Calculated properties

GGA-PBEsol gives AcLi2RbF6 (P4/mmm, no. 123) an ε∞ of 2.60, a lowest optical phonon frequency at Γ of 40 cm⁻¹, a maximum zone-center phonon frequency with LO-TO splitting of 538 cm⁻¹ and an average polar-mode frequency ⟨ω⟩ of 43 cm⁻¹. HSE06 gives TiLaNaO4 (P4/nmm, no. 129) a computed direct band gap of 4.37 eV. r²SCAN predicts that Cu2OF2 (Ibam, no. 72) has a net magnetic moment μ of 0.0 Bohr magnetons per atom. PBEsol, quasi-harmonic to first order gives Ga12PtY4 (Im-3m, no. 229) an average αL (PBEsol, 300–1000 K) of 15.4 10⁻⁶/K, a direction-averaged linear CTE at 300 K from PBEsol of 14.8 10⁻⁶/K, an average Grüneisen parameter at 300 K (PBEsol) of 1.79 and an isochoric thermal pressure coefficient at 300 K calculated with the PBEsol functional of 3.94 MPa/K. r2SCAN+rVV10 gives VAg5S4Cl2 (Amm2, no. 38) a volume per atom of 21 Å³ per atom. r²SCAN predicts that Ca2Si (Fm-3m, no. 225) has a constant-volume dP/dT at 300 K calculated with the r2SCAN functional of 1.55 MPa/K. r2SCAN+rVV10 gives SrTlSb (Pnma) a density of 6.82 g/cm^3, an E_compound − E_competing phases of 29 meV per atom, a cohesive energy (E_coh) of 3.11 eV atom⁻¹ and an electronic density of states at the Fermi level N(EF) of 0.12 per eV per atom. GGA-PBEsol predicts that YLiSb2 (P4/nmm, no. 129) has a ρph(300 K) along the most conductive axis of 18.66 uOhm cm, an electrical resistivity anisotropy ratio (max/min) of 5.59 and an electrical resistivity of a square nanowire 8 nm wide at 300 K of 46.6 uOhm cm.